Crystal	Symmetry	Method	Result
In3Sc3Te4I4	R3m	r2SCAN+rVV10	net spin moment 0.00 Bohr magnetons per atom
PdFeCa2H6	P4/mmm	hybrid DFT (HSE06)	computed band gap 0.00 eV
Mo2WBi8TeO24	P21	hybrid DFT (HSE06)	computed band gap 3.13 eV
Ag2InAlSe4	I-4	DFT (r2SCAN)	atomic volume 26.3 A^3/atom
Hg2SO4	P2/c	r2SCAN+rVV10	net spin moment 0.00 Bohr magnetons per atom
BeHfB	P-6m2	optB86b-vdW	net spin moment 0.00 Bohr magnetons per atom
Sn4CuK3	Pmmn	hybrid DFT (HSE06)	computed minimum direct energy gap 1.08 eV; ρ_calc 3.76 g/cm^3; decomposition energy ΔEd (compound minus competing phases) -18 meV per atom
CoSb2-type RhP2	-	DFT (r2SCAN)	bulk modulus B0 181 GPa